At the r²SCAN+rVV10 + SOC level, intralayer H interstitial in free-standing monolayer 1T-PtSe2 (remark: such values missed their lab check) shows a (0/−1) CTL above the VBM of 0.97 eV, a (0/−1) CTL below the CBM of 0.43 eV and a position of the 0/-1 defect transition level relative to E_vac of -4.78 eV.